DFT results

β-zirconium molybdate, under uniaxial strain of +1% in the [100] direction
functional: DFT-PBEsol
static dielectric constant ε0: 14